First-principles data

Calculations on tetragonal Cu2LiPSe4 (I-42m) with r²SCAN+SOC yield a depth of the split-off band below the valence-band maximum of 0.13 eV, an energy separation of the spin-split valence bands of 0.00 meV, a valence-band spin-splitting strength αv of 0.08 eV Å, a conduction-band spin splitting of 0.00 meV and a k-linear conduction-band spin-splitting coefficient of 0.05 eV Å.